Simulation summary

Be on In's site next to P on In's site in zinc-blende InP [F-43m] (charge +1, atom: Be with 4 P at 2.19 to 2.49 Å, part of the defect) was studied in HSE06 ΔSCF on r²SCAN geometries (remark: such values missed their lab check, which had only other elements; one k-point can split like atoms by about 0.3 eV), where its Be 1s core-level shift with respect to Be_In in the -1 charge state equals 0.76 eV. B on the Be site (B<sub>Be</sub>) in bromellite (beryllia) (charge -3, atom: Be with 3 O at 1.62 to 1.70 Å, 1 B at 1.77 Å and 2 Be at 2.12 to 2.28 Å, 1.8 Å from the defect) was studied in r²SCAN ΔSCF (remark: such values missed their lab check, which had only other elements), where its Be 1s XPS chemical shift relative to the defect-free host equals -3.12 eV.